* Pb3Ti2SnO9 (P4mm, tetragonal): PBE harmonic mean of the directional hole effective masses 0.585 m_0
* Cs2PtC2 (P-3m1, trigonal), (10-10) biaxial strain, ε∥ = -2.25%, ε⊥ = 0: PBE (remark: doubtful) harmonic mean of the directional hole effective masses 0.315 m_0
* CaF2 (P42/mnm): PBE harmonic mean of the directional hole effective masses 4.762 m_0
* ordered In0.25Al0.75P0.5As0.5 (R3m, rhombohedral), (0001)-plane biaxial strain: -1.5%: PBE harmonic mean of the directional hole effective masses 0.286 m_0